Calculated properties

| formula | symmetry | system | theory | remark | formation enthalpy [eV atom⁻¹] | measured |
|---|---|---|---|---|---|---|
| Sn2ZnHgSb4 | #40 | - | hybrid DFT (HSE06) | doubtful: it includes the strain energy of another functional's geometry | 0.0 | - |
| BaSF | #12 | - | WC | - | -2.7 | - |
| ZrNbV2N4 | P4/mmm | - | DFT (r2SCAN) | - | -1.4 | - |
| In6N2P3Sb | Pm | - | DFT (PBEsol) | - | 0.0 | - |
| TlCaO6I | #149 | - | MACE-MPA-0 (machine-learned potential) | - | -1.3 | - |
| InAu2Gd2 | #127 | - | hybrid DFT (HSE06) | - | -0.8 | - |
| AlMnRuZr | #216 | - | DFT (PBEsol) | - | -0.4 | - |
| FeTa2Si2 | #127 | - | TM | - | -0.6 | - |
| Cu2InAlSe4 | Aem2 | - | DFT (LDA) | doubtful: it includes the strain energy of another functional's geometry | -0.5 | - |
| Zn2Hg3Se5 | #8 | - | hybrid DFT (HSE06) | - | -0.5 | - |
| Ge5S3Se6Te | #156 | - | N12 | doubtful: it includes the strain energy of another functional's geometry | -0.1 | - |
| CsCN (caesium cyanide) | #59 | - | DFT (PBEsol) | - | -0.2 | CsCN (Pm-3m): formation enthalpy = -121 kJ/mol (298.15 K) |
| LuY5Bi6 | C2/m | - | DFT (PBEsol) | - | -0.9 | - |
| Sc4AsS4 | #87 | - | revTPSS | doubtful: it includes the strain energy of another functional's geometry | -1.8 | - |
| Ga2InNAs2 | #156 | - | PBEsol+D3(BJ) | doubtful: it includes the strain energy of another functional's geometry | 0.1 | - |
| Sb4TeSe3Br4 | #156 | - | TM | doubtful: it includes the strain energy of another functional's geometry | -0.5 | - |
| PbCu2Te3 | #44 | - | PET-OMat-S (machine-learned potential) | - | -0.1 | - |
| ZnGeO3 (zinc metagermanate) | #11 | - | DFT (LDA) | doubtful: it includes the strain energy of another functional's geometry | -1.8 | - |
| Cs2SiAsP | Ima2 | - | hybrid DFT (HSE06) | - | -0.5 | - |
| Sn2NiY | #63 | - | MACE-MPA-0 (machine-learned potential) | - | -0.5 | - |
| gamma-MoC | P-6m2 | - | hybrid DFT (HSE06) | - | -0.2 | formation enthalpy = -8.4 kJ/mol (simple hexagonal, 298 K) |
| ZrSrSO6 | #149 | - | RPA@r2SCAN | - | -2.3 | - |
| Ti2GaCuO6 | #146 | - | WC | doubtful: it includes the strain energy of another functional's geometry | -2.3 | - |
| ZrLuN2 | #123 | - | AM05 | - | -2.1 | - |
| Ga4NAs2Bi | #160 | - | AM05 | doubtful: it includes the strain energy of another functional's geometry | 0.0 | - |
| Mg7S5SeTe | #160 | - | DFT (r2SCAN) | - | -1.5 | - |
| SnCdCs2TeSe3 | #8 | - | DFT (r2SCAN) | - | -1.0 | - |
| Zn4HgSe2Te3 | #160 | - | DFT (PBEsol) | - | -0.4 | - |
| In2PbZnCl6 | R-3 | - | MACE-MPA-0 (machine-learned potential) | - | -1.1 | - |
| Hf2MgN | #166 | started as C2/m | DFT (PBEsol) | - | -1.0 | - |
| W5Ag3 | C2/m | - | DFT (r2SCAN) | - | 0.7 | - |
| Ga2InSb3As6 | #156 | - | HSE06+D3(BJ) | doubtful: it includes the strain energy of another functional's geometry | 0.0 | - |